Formula & System & Method & Remark & Equilibrium length of the newly formed Si-Cl bond in the optimized product structure [angstrom] \\
\hline
Si(111) terminated with one Cl per outermost Si atom & etch step Cl(g) → Cl (on the site's own Si), with the surface's Si-Si and Si-Si (the named bond) parted, and Si-Cl formed (the first reaction of Cl• near the Si-Si back bond of (*Si)2SiCl2; once the site has reacted with 1 Cl2), surface unit cell of 1.15 nm² & r2SCAN+rVV10 & an adsorbed atom starts beneath the surface; includes the strain of a crowded layer; its electronic state is in doubt & 2.04 \\